Calculated properties

Calculations on monoclinic ordered K0.5Na0.5VO3 (C2/c) with HSE06 hybrid DFT yield a computed band gap of 4.87 eV.